Calculated properties

V_In close to the interface of Al₂O₃ and In-terminated InP(001), InP side of interface 1 (upper cation-terminated (001) face, against Al₂O₃), 6.5 Å deep, coordinated by 4 P by TASK (remark: one site in one model; a metastable level in HSE06; the same calculation in HSE06 missed its lab check) => -2/-3 CTL relative to the InP VBM 0.89 eV
H_i near HfO₂/In-terminated InP(001), 6.2 Å into the InP from interface 2, the lower cation-terminated (001) face of InP against HfO2, bonded to 1 P at charge +1, bonded to 1 In at charge -1 by TASK (remark: one site in one model; a metastable level in HSE06; its depth differs with its charge; the same calculation in HSE06 missed its lab check) => +1/0 CTL relative to the InP VBM 1.62 eV, 0/-1 CTL relative to the InP VBM 0.74 eV